Calculated properties

Formula; Symmetry; System; Theory; Remark; Result
HfVS2Se2; C2/m; -; HISS; -; "density of states N(E) averaged over approximately EF ± 0.2 eV 0.287 states/eV per atom; spin polarisation of the electronic states near the Fermi level 49.20 %; max. atomic spin moment ms 1.818 Bohr magnetons"
AuCu4(010) slab; No. 71; 5.3 Å slab; HSE06 hybrid DFT; -; density of states N(E) averaged over approximately EF ± 0.2 eV 0.246 states/eV per atom
SrCuSn2; -; (001) film, with a thickness of about 9 Å; HSE12s; -; density of states N(E) averaged over approximately EF ± 0.2 eV 0.387 states/eV per atom
MnFe3PtPd; -; (110) film, slab thickness of about 8 Å, indexed in the ordered cell, Mn atoms nearest the surface replaced with Ti; GGA-PBEsol; doubtful; "density of states N(E) averaged over approximately EF ± 0.2 eV 1.049 states/eV per atom; spin polarisation of the electronic states near the Fermi level -39.79 %; max. atomic spin moment ms 2.887 Bohr magnetons"
Mg5Hf3(110) slab; No. 123; 4.4 Å slab; HSEsol; -; density of states N(E) averaged over approximately EF ± 0.2 eV 0.621 states/eV per atom
Ta4AlGe(100) slab; No. 97; 9.4 Å slab; r²SCAN+D3(BJ); -; density of states N(E) averaged over approximately EF ± 0.2 eV 0.734 states/eV per atom
MnSnSe4; No. 10; sheet, 3 ML; r²SCAN+rVV10; -; "density of states N(E) averaged over approximately EF ± 0.2 eV 0.174 states/eV per atom; spin polarisation of the electronic states near the Fermi level 38.69 %; max. atomic spin moment ms 3.409 Bohr magnetons"
TaNb2Co9; -; (0001) film, about 12 Å thick (on the ordered crystal's own axes); HSE06 hybrid DFT; -; "density of states N(E) averaged over approximately EF ± 0.2 eV 0.290 states/eV per atom; spin polarisation of the electronic states near the Fermi level -6.91 %; max. atomic spin moment ms 1.783 Bohr magnetons"
BaPd4Ge4; No. 87; -; optB86b-vdW; -; density of states N(E) averaged over approximately EF ± 0.2 eV 0.312 states/eV per atom
MgScZr(100) slab; No. 129; 8.0 Å slab; HSE06 hybrid DFT; -; density of states N(E) averaged over approximately EF ± 0.2 eV 0.916 states/eV per atom
Ag2In(010) slab; No. 62; 8.4 Å slab; MS1; doubtful; density of states N(E) averaged over approximately EF ± 0.2 eV 0.305 states/eV per atom
NiB; Cmcm; (001) surface, 8.9 Å film; r2SCAN meta-GGA; -; density of states N(E) averaged over approximately EF ± 0.2 eV 0.273 states/eV per atom
Nb5Te; Cmmm; (010) surface, 13.7 Å film; TASK; -; density of states N(E) averaged over approximately EF ± 0.2 eV 0.807 states/eV per atom
In6GaBi2; -; (001) film, slab thickness of about 8 Å, surface indexed in the ordered cell; HSE06 hybrid DFT; -; density of states N(E) averaged over approximately EF ± 0.2 eV 0.409 states/eV per atom
Ti2RhN(11-20) slab; No. 166; 4.4 Å slab; HISS; -; density of states N(E) averaged over approximately EF ± 0.2 eV 0.660 states/eV per atom
PdAg5Sn2; P3m1; -; r2SCAN meta-GGA; -; density of states N(E) averaged over approximately EF ± 0.2 eV 0.314 states/eV per atom
Mg4GaSn5; P4/mmm; -; GGA-PBEsol; -; density of states N(E) averaged over approximately EF ± 0.2 eV 0.423 states/eV per atom
LaCu2SnSb; -; (110) film, approximately 9 Å in thickness, {100}-oriented with respect to the parent tetragonal axes; GGA-PBEsol; -; density of states N(E) averaged over approximately EF ± 0.2 eV 0.442 states/eV per atom
Ca4FeO5; No. 87; -; MS-B86bl; doubtful: the run may have ended in a false, metastable or unconverged electronic or spin state; "density of states N(E) averaged over approximately EF ± 0.2 eV 0.374 states/eV per atom; spin polarisation of the electronic states near the Fermi level -100 %"
Lu2Ni2In; No. 127; -; HSE06 hybrid DFT; doubtful; density of states N(E) averaged over approximately EF ± 0.2 eV 0.388 states/eV per atom
Ta4CN; No. 12; -; r²SCAN+D3(BJ); -; density of states N(E) averaged over approximately EF ± 0.2 eV 0.378 states/eV per atom
PdS(11-20) slab; No. 194; 9.0 Å slab; GGA-PBEsol; -; density of states N(E) averaged over approximately EF ± 0.2 eV 0.557 states/eV per atom
CoGe(100) slab; No. 62; 13.4 Å slab; vdW-DF-cx; -; "density of states N(E) averaged over approximately EF ± 0.2 eV 0.952 states/eV per atom; spin polarisation of the electronic states near the Fermi level -27.02 %; max. atomic spin moment ms 1.079 Bohr magnetons"
In5AsSb4; No. 166; -; HSE12s; -; density of states N(E) averaged over approximately EF ± 0.2 eV 0.532 states/eV per atom